Calculated properties

PbS in Pnma, interstitial H by r2SCAN+rVV10, against HSE06's band edges => depth of the deepest CTL from the closest band edge 0.24 eV, donor transition level below the conduction band minimum 0.24 eV, energy of the defect's acceptor level (E_VBM = 0) 1.45 eV, H⁺ interstitial formation energy at the valence band edge 0.46 eV
GaVO₄ in P4₂/mmc, No. 131 by r²SCAN => magnetic moment 0.00 μB/atom
Rb3CuO2 in P41212 by r2SCAN+rVV10 => density ρ 4.28 g/cm^3, signed distance to the hull of all other phases (positive above) -72 meV atom⁻¹, energy of cohesion 3.22 eV per atom
LaNd₆BiO₁₂ in R3̄, No. 148 by r2SCAN+rVV10 => enthalpy of formation -3.34 eV per atom
Tl₄SiCS₆ in P1̄, No. 2 by evGW0 from r2SCAN => evGW0 direct band gap 2.96 eV
Ni₃In₂Sb in P6̄m2, No. 187 by r²SCAN => enthalpy of formation -0.24 eV per atom
Ca₁₅Sn₁₆RuO₄₈ in R3, No. 146 by B3LYP => enthalpy of formation -2.29 eV per atom
KNa₂BiO₄ (1 0 1̄) surface in P2/c, No. 13 by HSE06, as a correction to r2SCAN+rVV10 => ionisation energy calculated with HSE06 5.82 eV, depth of the HSE06 conduction band minimum below the vacuum level 3.01 eV
Cd₂Ga₂Te₅ in C2, No. 5 by r2SCAN+rVV10 => G-modulus 16 GPa, modulus of elasticity 40 GPa
Zr2SbO3 in P4/nmm by r²SCAN => enthalpy of formation -2.80 eV per atom
B₂Se₃ (1 3 3̄) surface in Cc, No. 9 by r²SCAN => ionisation potential from a semi-local functional 5.31 eV, semilocal EA 3.78 eV
Ta3Al2C in P4132 by r²SCAN => density ρ 11.51 g/cm^3, signed distance to the hull of all other phases (positive above) -3 meV atom⁻¹, energy of cohesion 6.94 eV per atom, DOS(EF) 0.28 per eV per atom